Computed values

* orthorhombic CaPtAl (Pnma, orthorhombic): PBE formation energy per atom -0.96 eV/atom
* rhombohedral Al3VO6 (R3, rhombohedral): r2SCAN+U net magnetic moment μ 0.00 μB/atom
* triclinic Lu2Hf2O7 (P1, triclinic): r²SCAN net magnetic moment μ 0.00 μB/atom
* CuTaO2I2 (Cmcm): r2SCAN+rVV10 mean atomic volume 21.1 A^3/atom